Crystal; Symmetry; Case; Functional; Result
Ag (silver); -; at 20 GPa; SCC-DFTB (tight binding); "density of electronic states g(E) within roughly 0.2 eV on either side of the Fermi level 0.294 states/eV per atom; avg. Fermi velocity vF 12.68 10⁵ m/s"
CrB-type CaSi; Cmcm; +1.6% biaxial strain in the (001) plane; DFT-PBEsol; "distance from calcium to the furthest atom in its first coordination sphere 3.837 Å; relative change in the (001) interplanar spacing -0.677 %"
NbMo3; Cmmm, orthorhombic; -; PET-MAD-S 1.6 (machine-learned potential); incompressibility 165 GPa
CuAu-type In0.5Ga0.5P; -; -; GFN1-xTB (tight binding); atomic volume 24.1 Å³ per atom